Calculated properties

crystal; space group; system; functional; remark; result; experiment
Au5CuSn6; P-3m1; -; SevenNet-l3i5 (machine-learned potential); -; volume 23.1 Å³/atom; -
NiPdSi2 (nickel palladium silicide); P21, #4; -; PET-OMat-S (machine-learned potential); without LO-TO splitting; highest zone-center phonon 328 cm-1; -
KNaI2 (potassium sodium iodide); R-3m, #166; biaxially strained by +1.5% in the (0001) plane; PBEsol; -; "energy relative to the unstrained cell 0.851 meV/atom; mean in-plane stress, positive in tension 0.288 GPa"; -
zinc-blende SiC; -; biaxially strained by -1% in the (111) plane; PBE; -; "lattice constant a 4.352 Å; density 3.232 g/cm³; mean distance to the nearest neighbour 1.881 Å; shortest distance from C to its first shell of neighbours 1.881 Å; longest distance from C to its first shell of neighbours 1.893 Å; strain normal to the (111) plane 0.203 %"; "unstrained SiC (β (3C), F-43m): density = 3.21 g/cm³ (293 K); unstrained SiC (β, F-43m): a = 4.358 Å"
Zn2GaIn3O8 (zinc gallium indium oxide); Cm, #8; -; PBEsol; -; hole mass (harmonic mean over directions) 0.761 m_e; -
MnFeAlAs (manganese iron aluminum arsenide); P21, #4; uniaxial ε_[100] = +2%, ε⊥ = 0; WC; -; magnetic moment 0.80 μB/atom; -
Pt6GeSi2; P31m, #157; external pressure of 4 GPa; PBE; -; density of states within about 0.2 eV of the Fermi level 0.180 states/eV per atom; -
CaCu5-type LaCu5; P6/mmm, #191; -; PBEsol; -; density of states within about 0.2 eV of the Fermi level 0.659 states/eV per atom; -
Nb2SnMoS8 (niobium tin molybdenum sulfide); -; 2D slab, uniaxial strain of +0.8% parallel to the shortest primitive vector; PBE; -; work function 5.93 eV; -
HfSiC2; Cm, #8; +6.75% [010]/[100] shear strain; PET-OMAD-S (machine-learned potential); -; "energy relative to the unstrained cell 11.01 meV/atom; shear stress 3.825 GPa"; -
K4As3 (potassium arsenide); Cmcm, #63; -; PET-OMat-S (machine-learned potential); -; formation energy -0.42 eV/atom; -
D03 Fe3Ga; -; -; PBEsol; -; magnetic moment 1.48 μB/atom; -
HfZr3O8 (hafnium zirconium oxide); Amm2, #38; biaxially strained by -1% in the (001) plane; PET-OMat-S+D3(BJ) (machine-learned potential); -; "energy relative to the unstrained cell 3.988 meV/atom; mean in-plane stress, positive in tension -5.762 GPa"; -
NiAs-type TiS; -; -1.5% [11-20] uniaxial strain; PBEsol; -; "density of states within about 0.2 eV of the Fermi level 0.509 states/eV per atom; energy relative to the unstrained cell 2.015 meV/atom; uniaxial stress, positive in tension -2.815 GPa"; -
Na2Au2PbGe (sodium gold lead germanide); Cm, #8; biaxially strained by +3% in the (001) plane; PET-OMAD-S (machine-learned potential); -; volume 23.0 Å³/atom; -
SnGeSTe; R3m, #160; +2.25% [1-100]/[0001] shear strain; r²SCAN+rVV10; -; "hole mass (harmonic mean over directions) 0.109 m_e; energy relative to the unstrained cell 1.411 meV/atom; shear stress 0.765 GPa"; -